Calculated properties

| crystal | symmetry | method | shear modulus (Hill average) [GPa] | Young's modulus (Hill average) [GPa] | elastic constant C11 [GPa] | elastic constant C12 [GPa] | elastic constant C13 [GPa] | elastic constant C33 [GPa] |
|---|---|---|---|---|---|---|---|---|
| Cd3HgS2Te2 | P3m1 | SevenNet-l3i5 (machine-learned potential) | 12.21 | 33.26 | 55.79 | 34.47 | 28.14 | 68.26 |
| GaBP2 | P3m1 | PET-OMAD-S+D3(BJ) (machine-learned potential) | 66.90 | 167.9 | 195.5 | 64.97 | 55.44 | 298.0 |